Computed values

According to DFT (LDA), ZrSe2 (P-3m1) (remark: doubtful: it includes the strain energy of another functional's geometry) has an energy relative to the P42/nmc structure of -255.9 meV/atom.
At the MACE-MPA-0 (machine-learned potential) level, Pd2Pt (#139) (constrained to the PtNi2 lattice) (remark: without LO-TO splitting) shows a highest zone-center phonon frequency of 308 cm-1.
At the DFT-r2SCAN level, phenacite-type Ge3N4 shows a bulk modulus of 199 GPa. Experiment gives it a bulk modulus of 218 GPa (β).
At the DFT-PBE level, AlGaYN3 (#8) (-1.5% uniaxial deformation along [100]) shows a mean electron effective mass of 0.70 m_e.
According to PBE+D4, GaBP2 (#160) has a volume of 15.6 Å³/atom.
According to WC, a 2D sheet of NiCoO4 (uniaxially strained by +2% along a shortest lattice vector) has a density of states within about 0.2 eV of the Fermi level of 0.453 states/eV per atom, a spin polarisation near the Fermi level of -89.56 %, a largest spin moment on one atom of 0.761 μB, an energy relative to the unstrained cell of 3.788 meV/atom and a uniaxial stress, positive in tension of 2.583 N/m.
According to PET-OMat-S (machine-learned potential), Nb2ZrPb3O9 (#123) (-2% equibiaxial strain in (001)) has a volume of 13.8 Å³/atom.
According to Stillinger-Weber (force field), Cd5HgS6 (P3m1) (+2.25% shear strain between [0001] and [11-20]) has an energy relative to the unstrained cell of 1.384 meV/atom and a shear stress of 0.799 GPa.